(O2)_i in amorphous In–Ga–Zn–O (In:Ga:Zn = 1:1:4), relative to O2 gas with E_F at the conduction band minimum, for a void-adjacent site whose q = 0 configuration is triplet O2 with neither O metal-bound
functional: r²SCAN
remark: a learned potential made the glass; not checked against measurements, and a related check on crystals missed; without dispersion; one site in one model; in a larger cell the conduction band may take its electrons
energy required to form the defect in charge state -2: -0.53 eV

SiH3SiH2 adsorbed on Si-terminated Mo3Si(110)
functional: optB88-vdW//rev-vdW-DF2
remark: the same calculation in rev-vdW-DF2 missed its lab check; an adsorbate has partly split
formation energy w.r.t. SiH4(g) + H2(g): -1.66 eV